DFT results

Compound; Case; Method; Remark; Lowest eigenvalue of the saddle-point elastic dipole tensor relative to the orientation-averaged ground state (positive for lattice expansion) [eV]; Intermediate principal value of the saddle-point elastic dipole tensor relative to the orientation-averaged ground state (positive = expansive) [eV]; Largest principal value of the saddle-point elastic dipole tensor relative to the orientationally averaged ground-state dipole tensor (positive for lattice expansion) [eV]
ferroelectric orthorhombic HfO2; In_i migration, path: the lowest for long-range travel along one line, charge +1; DFT (r2SCAN); "a rival form or path lies close; not checked against measurements"; -3.6; 3.1; 20.6